bilayer of α-In2Se3-type Ga2Te3 (fourfold side down) midway between AbBcA BcCaB and AbBcA CaAbC stacking, sites lettered from the bottom, anions in capitals
functional: rev-vdW-DF2
remark: not checked against measurements; rough, as the gap is nearly or fully closed; a layer's own planes slip at some shifts, so it may keep its form only by symmetry; sensitive to the choice of valence shells
ΔE relative to AbBcA BcCaB stacking: 18.62 meV per unit cell
interlayer distance between facing atomic planes: 3.295 Å